{"formula": "RbAu3Se2", "sg": "P-3m1", "xc": "DFT-HSE06", "formation energy [eV per atom]": -0.5}
{"formula": "CsNb3Sb5", "sg": "P6/mmm", "xc": "DFT-PBE", "formation energy [eV per atom]": -0.3}